1. MnPtCo$_4$ (space group Cmmm): GGA-PBEsol volume 12 Å³ per atom
2. Sc$_2$HfAs$_3$ (space group I4/mmm): PET-OMat-S (machine-learned potential) min. optical phonon freq. at Γ (imag. as negative) 74.43 cm-1
3. IrRh$_5$Al$_8$ (space group P2/m), +1.5% equibiaxial strain in (001): r2SCAN meta-GGA (remark: doubtful) E$_{strain}$ 5.986 meV atom⁻¹
4. SbSeI (space group P6$_3$mc): HSE06+D3 ρ 5.476 g cm⁻³, average nearest-neighbor distance ⟨d$_{NN}$⟩ 2.904 Å, unit cell dimension a 4.098 Å, cell length c 13.66 Å, average of the 3 shortest interatomic distances from the I site 3.156 Å; vs experiment: SbSeI (Pnma): density = 5.88 g/cm³ (298 K, X-ray)